Calculations on AgZr3 (I4/mmm) (on the lattice of MgZr3) with LDA yield a density of states within about 0.2 eV of the Fermi energy of 1.148 states/eV per atom and an average Fermi velocity of 2.715 10⁵ m/s. With vdW-DF2, we obtain for δ-Al3Ni2 (P-3m1) (+2.25% shear strain between [0001] and [11-20]) a density of states within about 0.2 eV of the Fermi energy of 0.273 states/eV per atom, an E_strained − E_unstrained of 1.723 meV atom⁻¹ and a shear stress of 1.678 GPa. Calculations on TaNbTi2C2 (P3m1) with LDA yield a density of states within about 0.2 eV of the Fermi energy of 0.996 states/eV per atom. With HSE03+SOC, we obtain for In4NAs3 (Pmm2) a density of states within about 0.2 eV of the Fermi energy of 0.023 states/eV per atom. Calculations on TiGe (Immm) with HSE06 yield a density of states within about 0.2 eV of the Fermi energy of 0.372 states/eV per atom. Calculations on NbTi2Mo5 (I4/mmm) (on the lattice of NbW2Mo5) with HISS yield a density of states within about 0.2 eV of the Fermi energy of 1.000 states/eV per atom. With PBEsol, we obtain for CaYGe2 (Amm2) a density of states within about 0.2 eV of the Fermi energy of 0.560 states/eV per atom, an average Fermi velocity of 3.647 10⁵ m/s, a G_VRH of 48.46 GPa, a VRH-averaged elastic modulus E of 117.6 GPa, a polarization-averaged intraband plasma energy of 3.337 eV and a directionally averaged resistivity–mean free path product of 19.05 10⁻¹⁶ Ω m². With PBEsol, we obtain for L21 TaNi2Al a density of states within about 0.2 eV of the Fermi energy of 0.584 states/eV per atom, an average Fermi velocity of 3.508 10⁵ m/s, a polarization-averaged intraband plasma energy of 4.096 eV and a directionally averaged resistivity–mean free path product of 11.99 10⁻¹⁶ Ω m². With HSE06, we obtain for V4NiPd (Cmmm) (+3% biaxial strain in the (001) plane) a density of states within about 0.2 eV of the Fermi energy of 0.710 states/eV per atom, an E_strained − E_unstrained of 16.67 meV atom⁻¹ and a half-trace of the in-plane stress tensor (compression negative) of 6.569 GPa. Calculations on Au5Si (P-62m) with HSE06 yield a density of states within about 0.2 eV of the Fermi energy of 0.289 states/eV per atom. With optB86b-vdW, we obtain for Mg5In (P-62m) a density of states within about 0.2 eV of the Fermi energy of 0.468 states/eV per atom. With r2SCAN, we obtain for Ag2Ni3In (R-3m) a density of states within about 0.2 eV of the Fermi energy of 0.746 states/eV per atom, a polarization-averaged intraband plasma energy of 4.041 eV, an intraband plasma frequency ωp (E ∥ ab) of 4.161 eV, an intraband plasma frequency ωp (E ∥ c) of 3.788 eV, a directionally averaged resistivity–mean free path product of 11.05 10⁻¹⁶ Ω m² and a ρ0λ within the basal plane of 10.30 10⁻¹⁶ Ω m². With r²SCAN+rVV10, we obtain for HfZrSe2Te2 (P-3m1) (+1% biaxial strain in the (0001) plane, other dimensions held) a density of states within about 0.2 eV of the Fermi energy of 0.192 states/eV per atom. Calculations on MnFeAl2 (Fm-3m) with WC yield a density of states within about 0.2 eV of the Fermi energy of 1.147 states/eV per atom, an average Fermi velocity of 2.206 10⁵ m/s, a spin polarization ratio near the Fermi energy of -83.52 % and a max. atomic spin moment ms of 2.072 Bohr magnetons. With mBEEF, we obtain for NaIr3B (P6/mmm) a density of states within about 0.2 eV of the Fermi energy of 0.812 states/eV per atom. Calculations on HfZr2WN4 (P2/m) with PBEsol yield a density of states within about 0.2 eV of the Fermi energy of 0.333 states/eV per atom. With r2SCAN, we obtain for RuAg (P3m1) (on the lattice of RuIr) a density of states within about 0.2 eV of the Fermi energy of 0.921 states/eV per atom, a polarization-averaged intraband plasma energy of 5.769 eV, an intraband plasma frequency ωp (E ∥ ab) of 6.485 eV, an intraband plasma frequency ωp (E ∥ c) of 3.970 eV, a directionally averaged resistivity–mean free path product of 7.162 10⁻¹⁶ Ω m² and a ρ0λ within the basal plane of 5.655 10⁻¹⁶ Ω m². With vdW-DF-cx, we obtain for YCoAl2 (Cmcm) (on the lattice of YPdAl2) a density of states within about 0.2 eV of the Fermi energy of 0.828 states/eV per atom. Calculations on V2Co3Ni (Cmmm) (at 5 GPa) with r2SCAN yield a density of states within about 0.2 eV of the Fermi energy of 1.103 states/eV per atom. Calculations on Ta3As (Pm-3n) (on the lattice of V3As) with WC (remark: doubtful) yield a density of states within about 0.2 eV of the Fermi energy of 0.365 states/eV per atom. Calculations on Ta2NbV3C3 (P3m1) with r2SCAN (remark: doubtful: the average over energy may be far from the value at the Fermi level itself, and can even change the other way) yield a density of states within about 0.2 eV of the Fermi energy of 0.346 states/eV per atom. With PBEsol, we obtain for InP (Fm-3m) (on the lattice of ScP) a density of states within about 0.2 eV of the Fermi energy of 0.449 states/eV per atom and an average Fermi velocity of 8.198 10⁵ m/s. Calculations on Sr2AlAu (Amm2) with r2SCAN yield a density of states within about 0.2 eV of the Fermi energy of 0.729 states/eV per atom, an average Fermi velocity of 4.088 10⁵ m/s, a polarization-averaged intraband plasma energy of 3.804 eV and a directionally averaged resistivity–mean free path product of 18.69 10⁻¹⁶ Ω m². Calculations on TiRu3RhAl3 (Amm2) with HSE06 yield a density of states within about 0.2 eV of the Fermi energy of 0.314 states/eV per atom.